Computed values

Formula; System; Method; Remark; Result
amorphous SiO2 surface with an OH density of 4.1 nm⁻²; "reaction Mo(MeCp)(CO)2(NO) → Mo(MeCp)(CO)(NO)* + CO (Mo(MeCp)(CO)2(NO) = dicarbonyl(methylcyclopentadienyl)(nitrosyl)molybdenum) at a full inhibitor layer of acetic acid (bound by AcOH + OH* → C2H3O2* + H2O; 3.4 per nm²), 1.45 nm² cell, gas at 10 Pa"; transition-state theory on r²SCAN+rVV10; "not checked against measurements; an unconfirmed saddle; one patch of a glass that a learned potential made; the slab has a lower form; with estimated vibrations"; "log10 A (s⁻¹), reaction from the adsorbed state, 250 °C 12.0; log10 of the surface reaction rate constant relative to the adsorbed state, k in s⁻¹, T = 250 °C -7.1"
bare tungsten(110); "MoCl5 adsorbed on a full inhibitor layer of octylphosphonic acid (bound by OctPO3H2 → PC8H18O3* + ½ H2; 5.4 per nm²), less one molecule per cell,, 1.48 nm² cell"; transition-state theory on rev-vdW-DF2//r²SCAN+rVV10; "not checked against measurements; the adsorbed precursor is ionized, so this holds only at about one per cell; the reference layer relaxed to a lower form; with estimated vibrations"; "Arrhenius activation energy for molecular desorption (400 °C) 1.20 eV; base-10 logarithm of the rate constant for desorption of the intact molecule in s⁻¹ at 250 °C 5.2; base-10 logarithm of the rate constant for desorption of the intact molecule in s⁻¹ at 400 °C 7.8; base-10 logarithm of the rate constant for desorption of the intact molecule in s⁻¹ at 550 °C 9.5"
hydroxylated wurtzite ZnO(0001), with 5.6 bridging OH per nm²; "reaction C6H6N* + H* → aniline at a full inhibitor layer of aniline (bound by aniline + OH* → C6H6N* + H2O; 4.9 per nm²), 1.44 nm² cell"; r²SCAN+rVV10; the polar slab has an unscreened field; "dTS(H–N) of the bond formed in the reaction 1.19 Å; dTS(O–H) of the bond cleaved in the reaction 1.44 Å; shorter of the two scissile nitrogen–zinc bond distances at the transition state 2.34 Å; longer of the two scissile N–Zn bond lengths in the TS geometry 2.86 Å; lower limit of the transition-state imaginary frequency 670 cm^-1; ZPVE contribution to the activation energy -0.09 eV"
amorphous HfO2 with 6.7 OH per nm²; reaction O-H* + SiMe2(C2H4CF3)(NMe2) → O-SiMe2(C2H4CF3)* + HNMe2 (SiMe2(C2H4CF3)(NMe2) = (dimethylamino)dimethyl(3,3,3-trifluoropropyl)silane), 1.19 nm² cell, gas at 10 Pa; transition-state theory on ωB97M-V//r²SCAN+rVV10; "r2SCAN+rVV10 missed its lab check on sticking probabilities; a higher saddle may lie on the way; an upper limit; one patch of a glass that a learned potential made"; "common logarithm of the net per-site reaction rate in s⁻¹ at 150 °C, competition from other reactions ignored -0.5; common logarithm of the net per-site reaction rate in s⁻¹ at 250 °C, competition from other reactions ignored -0.6; common logarithm of the net per-site reaction rate in s⁻¹ at 350 °C, competition from other reactions ignored -1.1; common logarithm of the net per-site reaction rate in s⁻¹ at 450 °C, competition from other reactions ignored -1.5"
silicon (100)-(2×1) surface in which every dimer carries one NH2 group and one hydrogen atom (NH2 always on the same side of the row); reaction MoOCl4 → MoCl4* + O*, 1.18 nm² cell, gas at 10 Pa; transition-state theory on rev-vdW-DF2//r²SCAN+rVV10; "this method missed its lab check on sticking probabilities; an electron probably moves on adsorption; with estimated vibrations"; "common logarithm of the net per-site reaction rate in s⁻¹ at 150 °C, competition from other reactions ignored 2.6; common logarithm of the net per-site reaction rate in s⁻¹ at 250 °C, competition from other reactions ignored 3.4; common logarithm of the net per-site reaction rate in s⁻¹ at 350 °C, competition from other reactions ignored 3.0; common logarithm of the net per-site reaction rate in s⁻¹ at 450 °C, competition from other reactions ignored 2.7"
bare Ru(10-10); "reaction MoO2Cl2 → MoO2Cl* + Cl* at a full inhibitor layer of aniline (bound by aniline → C6H6N* + ½ H2; 3.3 per nm²), less one molecule per cell,, 0.92 nm² cell, gas at 10 Pa"; transition-state theory on r²SCAN+rVV10; "not checked against measurements; from a constrained structure, not a true saddle; r2SCAN+rVV10's magnetism here may be an artefact; the product can fall back, so it assumes a further step that takes 1 s; with estimated vibrations"; "common logarithm of the net per-site reaction rate in s⁻¹ at 250 °C, competition from other reactions ignored -4.8; common logarithm of the net per-site reaction rate in s⁻¹ at 400 °C, competition from other reactions ignored -3.7; common logarithm of the net per-site reaction rate in s⁻¹ at 550 °C, competition from other reactions ignored -3.1"
bare rhodium(111); "reaction MoO2Cl2 → MoO2Cl* + Cl* at a full inhibitor layer of aniline (bound by aniline → C6H6N* + ½ H2; 3.0 per nm²), less one molecule per cell,, 0.99 nm² cell, gas at 10 Pa"; transition-state theory on optB88-vdW//r²SCAN+rVV10; "not checked against measurements; its electronic state is in doubt; r2SCAN+rVV10's magnetism here may be an artefact; the product can fall back, so it assumes a further step that takes 1 s; with estimated vibrations"; "common logarithm of the net per-site reaction rate in s⁻¹ at 250 °C, competition from other reactions ignored -7.1; common logarithm of the net per-site reaction rate in s⁻¹ at 400 °C, competition from other reactions ignored -5.5; common logarithm of the net per-site reaction rate in s⁻¹ at 550 °C, competition from other reactions ignored -4.6"
amorphous Si3N4 with 4.3 NH2 and 4.3 NH per 100 Å² of surface; "reaction [C9H21NO3Si]H* + Hf(NMe2)4 → [C9H21NO3Si]Hf(NMe2)3* + HNMe2 (Hf(NMe2)4 = tetrakis(dimethylamido)hafnium) at a full inhibitor layer of (3-aminopropyl)triethoxysilane (bound by APTES → SiC9H22NO3* + H*; 1.7 per nm²), less one molecule per cell,, 1.16 nm² cell"; r²SCAN+rVV10; "one patch of a glass that a learned potential made; the slab has a lower form"; "q_Bader of the reacting H atom at the transition state 0.47 e; q_Bader of the reacting Hf atom at the transition state 2.43 e"